Calculations on Fe4Co (space group R-3m) with DFT (r2SCAN) yield an electrons per atom (filled shells, Fe 3d) of 6.8, a band centre from the Fermi level (filled shells, Fe 3d) of -2.49 eV, an electrons per atom (filled shells, Co 3d) of 7.8 and a band centre from the Fermi level (filled shells, Co 3d) of -2.60 eV. With r2SCAN+rVV10, we obtain for C6H5OF (fluorophenol) (space group P21) an electron density of states mass of 4.3 m_e, an effective density of conduction states at 300 K of 2.3e+20 per cm³, a distance to the next conduction band of 0.07 eV, a hole mass of 8.3 m_e, a hole density of states mass of 11 m_e and an effective density of valence states at 300 K of 9.6e+20 per cm³. With r2SCAN+rVV10, we obtain for CsGeH (space group P21/m) a quadrupole coupling size (Ge) of 36.9 MHz, a highest NQR line (Ge) of 6.12 MHz, a field gradient Vzz (H) of 1.03 ×10²¹ V/m², a field gradient's asymmetry (H) of 0.01, a quadrupole coupling size (H) of 0.071 MHz and a highest NQR line (H) of 0.053 MHz. With hybrid DFT (HSE06), we obtain for W3MoTe2Se4S2 (space group P3m1) a calculated band gap of 0.00 eV. Calculations on Pd2Au3Ga2 (space group C2/m) with DFT (r2SCAN) yield a states at the Fermi level per eV per atom of its element (Pd 4d) of 0.21, a states at the Fermi level per eV per atom of its element (Au 5d) of 0.096, a states at the Fermi level per eV per atom of its element (Ga 4s) of 0.11 and a states at the Fermi level per eV per atom of its element (Ga 4p) of 0.29. Calculations on Pt4Cu15Au (space group P4/mmm) with DFT (r2SCAN) yield a resistivity times mean free path along worst axis of 11.6 ×10⁻¹⁶ Ω m². In experiments on BAsO4 (tetragonal, I-4), the refractive index is 1.68 (at 589 nm). With r2SCAN shifted to the HSE06 gap, we obtain for quartz-type boron arsenate (space group P3121) a refractive index at long wavelengths of 1.72, an electronic permittivity of 2.97, a refractive index at 589 nm of 1.74, a birefringence at long wavelengths of 0.031, a birefringence at 589 nm of 0.033 and a Abbe number of 66. With r2SCAN+rVV10, we obtain for Ca2SeAt2 (space group R-3m) an electron density of states mass of 2.5 m_e, an effective density of conduction states at 300 K of 9.9e+19 per cm³, a distance to the next conduction band of 1.52 eV, a hole mass of 0.88 m_e, a hole density of states mass of 1.6 m_e and an effective density of valence states at 300 K of 5e+19 per cm³. Calculations on Ni5Pt (space group C2/m) with DFT (r2SCAN) yield a net magnetic moment of 0.68 μB/atom. Calculations on Ca2PoI2 (space group P-3m1) with r2SCAN+rVV10 yield an electrons per atom (filled shells, Po 6p) of 5.4, a band centre from the valence band top (filled shells, Po 6p) of -1.29 eV, an electrons per atom (filled shells, I 5p) of 5.7 and a band centre from the valence band top (filled shells, I 5p) of -2.22 eV. Calculations on Na2Pb3S4 (space group C2/m) with r2SCAN+rVV10 yield a field gradient Vzz (Na) of -0.80 ×10²¹ V/m², a field gradient's asymmetry (Na) of 0.17, a quadrupole coupling size (Na) of 2.02 MHz and a highest NQR line (Na) of 1.01 MHz. With DFT (r2SCAN), we obtain for BaLu6Ge7O24 (space group P21/m) an electron mass (at 4° from the normal to the bc plane) of 0.42 m_e, an electron mass (along b) of 0.43 m_e and an electron mass (at 4° from c) of 0.46 m_e. With DFT (r2SCAN), we obtain for CaNi4Ge (space group Cmmm) a formation energy of -0.30 eV/atom. Calculations on CaMgZn2Ga2 (space group P-3m1) with DFT (r2SCAN) yield a states at the Fermi level of 0.29 per eV per atom. With r2SCAN+rVV10, we obtain for SrLaAsO (space group Pmc21) (remark: elastically unstable) an elastic constant (C44) of 22.3 GPa, an elastic constant (C55) of 31.1 GPa and an elastic constant (C66) of -4.2 GPa. Calculations on Yb3Rh3Ga8 (space group Immm) with DFT (r2SCAN) yield a states at the Fermi level of 0.71 per eV per atom. With DFT (r2SCAN), we obtain for Pd3Au5 (space group Cmmm) an interband ε2 (3 eV) of 12 and an interband ε2 (5 eV) of 5.0. Calculations on Cs3Rb3ZnF8 (space group R-3m) with DFT (r2SCAN) yield a mean electron effective mass of 0.62 m_e. With DFT (r2SCAN), we obtain for CaRuIr2Ga4 (space group R-3m) a mean Bader basin volume (Ca) of 14.1 Å³, a mean Bader basin volume (Ru) of 15.6 Å³, a mean Bader basin volume (Ir) of 23.8 Å³ and a mean Bader basin volume (Ga) of 14.1 Å³. With DFT (r2SCAN), we obtain for Sc12Ni6Cu (space group Im-3) a net magnetic moment of 0.17 μB/atom. Calculations on YHf2Cu4Si4 (space group Immm) with DFT (r2SCAN) yield a states at the Fermi level per eV per atom of its element (Y 4d) of 0.69, a states at the Fermi level per eV per atom of its element (Hf 5d) of 0.92, a states at the Fermi level per eV per atom of its element (Cu 3d) of 0.097 and a states at the Fermi level per eV per atom of its element (Si 3p) of 0.16. With DFT (r2SCAN), we obtain for stillwellite-type strontium borophosphate an electron mass (in the ab plane) of 0.50 m_e and an electron mass (along c) of 0.50 m_e. Calculations on Ti3NbIn2 (space group Cmmm) with DFT (r2SCAN) yield a states at the Fermi level of 0.56 per eV per atom. With DFT (r2SCAN), we obtain for Rb2AgLuI6 (space group Fm-3m) a r2SCAN gap without the coupling of 2.72 eV. With DFT (r2SCAN), we obtain for Ti2VCuN (space group P4/mmm) a field gradient Vzz (N) of -0.50 ×10²¹ V/m², a field gradient's asymmetry (N) of 0.00, a quadrupole coupling size (N) of 0.248 MHz and a highest NQR line (N) of 0.186 MHz. Calculations on Sr2Rh4Sn3As (space group P-4m2) with DFT (r2SCAN) yield a quadrupole coupling size (As) of 67.2 MHz and a highest NQR line (As) of 33.6 MHz. Calculations on C22H26Cl2N6Pd (space group P-1) with r2SCAN with spin–orbit coupling yield a valence spin splitting of 0.00 meV, a valence spin splitting coefficient α of 0.00 eV Å, a conduction spin splitting of 0.00 meV and a conduction spin splitting coefficient α of 0.00 eV Å. Calculations on Sr2Cu12Zn5 (space group R-3m) with DFT (r2SCAN) yield an absorption of a small sphere in water (400 to 700 nm) of 23 μm²/μm³ and an absorption of a small sphere in water (700 to 1350 nm) of 2.1 μm²/μm³. Calculations on Ni3Ru2Ir4 (space group C2/m) with DFT (r2SCAN) yield a plasma frequency of 4.69 eV, a rms Fermi velocity of 3.22 ×10⁵ m/s, a resistivity times mean free path of 7.95 ×10⁻¹⁶ Ω m², a lowest plasma frequency of 3.54 eV, a highest plasma frequency of 5.26 eV and a resistivity times mean free path along best axis of 6.77 ×10⁻¹⁶ Ω m². Calculations on RbCaPuBr6 (space group P-31c) with r2SCAN+rVV10 yield a volume of 38.1 Å³/atom. With r2SCAN+U, we obtain for Na7Fe3O8 (space group P-1) an elastic constant (C24) of -13.3 GPa, an elastic constant (C25) of -1.1 GPa, an elastic constant (C26) of -8.9 GPa, an elastic constant (C34) of 0.9 GPa, an elastic constant (C35) of -6.1 GPa and an elastic constant (C36) of 1.1 GPa. Calculations on BiCuSnS4 (space group Imma) with DFT (r2SCAN) yield a colour CIELAB (L*) of 63, a colour CIELAB (a*) of -1, a colour CIELAB (b*) of -7 and a colour CIELAB (C*) of 8.